Crystal & Symmetry & Theory & Shear modulus μ [GPa] & Elastic modulus (E) [GPa] \\
\hline
ZrCoGe$_{2}$ & P4/nmm, no. 129 & DFT (r2SCAN) & 84 & 204 \\
rhombohedral Sm$_{2}$Fe$_{17}$N$_{3}$ & - & DFT (r2SCAN) & 86.7 & 219 \\
Fe$_{5}$Al$_{4}$ & I4/mmm, no. 139 & DFT (r2SCAN) & 61 & 159 \\
ordered PbTe$_{0.75}$Se$_{0.25}$ & P2/c, no. 13 & r2SCAN+rVV10 & 28 & 69 \\
hexagonal FeGe & P6/mmm, no. 191 & DFT (r2SCAN) & 65 & 165 \\
pyrochlore Cd$_{2}$Nb$_{2}$O$_{7}$ & - & DFT (r2SCAN) & 86 & 221 \\
MnGaAl & Amm2 & DFT (r2SCAN) & 66 & 159 \\
CaMnSe$_{2}$ & R$\bar{3}$m, no. 166 & r2SCAN+rVV10 & 36 & 91 \\
AgHg$_{2}$AlSe$_{4}$ & I$\bar{4}$2m, no. 121 & r2SCAN+rVV10 & 14 & 39 \\
Mg$_{4}$Cu & P4/nbm, no. 125 & DFT (r2SCAN) & 14 & 37 \\
MgNiGe$_{2}$O$_{6}$ & C2/c, no. 15 & r2SCAN+U & 71 & 182 \\
KNbS$_{2}$ & P6$_{3}$/mmc, no. 194 & r2SCAN+rVV10 & 52 & 128 \\